First-principles data

| compound | symmetry | theory | result | observed |
|---|---|---|---|---|
| orthorhombic Tl2BiBr5 | Pnma, #62 | r2SCAN, of the electrons alone | birefringence 0.156; refractive index 2.339 | - |
| cubic BaMg2F6 | Fm-3m, #225 | HSE06, of the electrons alone, at long wavelengths | birefringence 0.000; refractive index 1.430 | - |
| NbO2(ClO2) | P21 | r2SCAN, of the electrons alone, at long wavelengths | birefringence 0.352; refractive index 2.150 | - |
| tetragonal CsPbClF2 | I4mm, #107 | r2SCAN, of the electrons alone, at long wavelengths | birefringence 0.083; refractive index 1.763 | - |
| orthorhombic ScC2N3Te | Pmma, #51 | r2SCAN, of the electrons alone, at long wavelengths | birefringence 0.461; refractive index 2.207 | - |
| monoclinic CaI3(SCN) | P21/m, #11 | r2SCAN, of the electrons alone | birefringence 0.650; refractive index 1.982 | - |
| orthorhombic SrCuScS3 | Cmcm, #63 | r2SCAN, of the electrons alone, at long wavelengths | birefringence 0.295 | - |
| orthorhombic Cs2Ni3Se4 | Fmmm, #69 | r2SCAN, of the electrons alone, at long wavelengths | birefringence 0.672; refractive index 2.652 | - |
| monoclinic KSbSe2 | C2/c, #15 | r2SCAN, of the electrons alone | birefringence 0.870; refractive index 2.499 | - |
| LiPbLaCl6 | P3 | r2SCAN, of the electrons alone, at long wavelengths | birefringence 0.041; refractive index 2.007 | - |
| rhombohedral Ba2PdTe | R-3m, #166 | r2SCAN, of the electrons alone, at long wavelengths | birefringence 0.092; refractive index 2.912 | - |
| rhombohedral BiB3O6 | R3, #146 | HSE06, of the electrons alone, at long wavelengths | birefringence 0.176; refractive index 1.705 | BiB3O6 (C2): refractive index = 1.917 (single crystal, at 1064 nm, greatest principal value, 298 K) |
| triclinic TlAl2AsSe6 | P1, #1 | r2SCAN, of the electrons alone | birefringence 0.157; refractive index 2.687 | - |
| TlCuZrSe3 | Cmcm | r2SCAN, of the electrons alone, at long wavelengths | birefringence 0.581; refractive index 3.456 | - |
| monoclinic Cs3Sc3Hf2S10 | Cm, #8 | r2SCAN, of the electrons alone, at long wavelengths | birefringence 0.454; refractive index 2.257 | - |
| triclinic YBr4O(ClO2) | P-1, #2 | r2SCAN, of the electrons alone | birefringence 0.673; refractive index 2.010 | - |